With ωB97M-V//ωB97X-D3(BJ), we obtain for the gas-phase dissociation CoCl2(SMe2)⁻ → CoCl(SMe2)⁻ (as loosely held pieces) + Cl (remark: not checked against measurements; a ground state's spin is unsure) a dissociation energy at 0 K of 4.72 eV.
Calculations on a molybdenum interstitial defect (Mo_i) in C-type yttrium(III) oxide with r²SCAN yield a distance from the Mo atom to its nearest neighbour, O (charge 0) of 2.30 Å.